Calculated properties

r²SCAN+rVV10 predicts that Ba$_{8}$Rh$_{3}$Se [R-3m] has a K of 11.2 GPa.
DFT-r2SCAN gives Ti$_{7}$P$_{4}$ [C2/m] a K of 159 GPa.
r²SCAN+U predicts that MnSb$_{3}$(PO$_{4}$)$_{4}$ [Pm] has a K of 27.5 GPa.
DFT-r2SCAN predicts that Ti6PtGa [Pm-3] has a K of 143 GPa.
DFT-r2SCAN predicts that Ba3Ru2O7 [I4/mmm] has a K of 134 GPa.
DFT-r2SCAN predicts that Sc$_{2}$Cu$_{2}$Zn [Immm] has a K of 96.2 GPa.
DFT-r2SCAN gives InSb(P$_{2}$O$_{7}$)$_{2}$ [Pna2$_{1}$] a K of 63.3 GPa.
DFT-r2SCAN gives La2As4O9 [P-1] a K of 23.9 GPa.
r²SCAN+rVV10 gives MgAl$_{2}$Se$_{4}$ [I-4] a K of 40.5 GPa.
DFT-r2SCAN predicts that La$_{4}$YN$_{5}$ [I4] has a K of 120 GPa.
DFT-r2SCAN gives Y$_{2}$Rh$_{3}$AuGe$_{4}$ [P-4m2] a K of 138 GPa.
DFT-r2SCAN predicts that A15 Nb3Pb [Pm-3n] has a K of 162 GPa.
r²SCAN+rVV10 gives Bi$_{4}$SnS$_{7}$ [P-3m1] a K of 33.5 GPa.
r²SCAN+rVV10 gives SrBi$_{2}$Se$_{4}$ [R-3m] a K of 33.8 GPa.
r²SCAN+rVV10 predicts that CsYbI$_{3}$ [Pnma] has a K of 18.3 GPa.
DFT-r2SCAN predicts that MgNiIr [Imma] has a K of 173 GPa.
DFT-r2SCAN gives distrontium rhodate (Sr$_{2}$RhO$_{4}$) [I4/mmm] a K of 140 GPa.
r²SCAN+rVV10 gives Sr$_{4}$BiSbN [Cmcm] a K of 41.3 GPa.
DFT-r2SCAN gives BaNi$_{6}$P$_{2}$ [P4/mmm] a K of 91.1 GPa.
r²SCAN+rVV10 predicts that GaAl$_{4}$Sb$_{5}$ [Imm2] has a K of 57.1 GPa.
r²SCAN+rVV10 predicts that LiMnO$_{4}$·3H$_{2}$O [P6$_{3}$mc] has a K of 26.9 GPa.
DFT-r2SCAN gives La6CoIr [R-3] a K of 34.3 GPa.
r²SCAN+rVV10 gives SnSiS$_{3}$ [P2$_{1}$/c] a K of 17.2 GPa.
r²SCAN+rVV10 predicts that La$_{3}$SbAsO [P2$_{1}$/m] has a K of 55.4 GPa.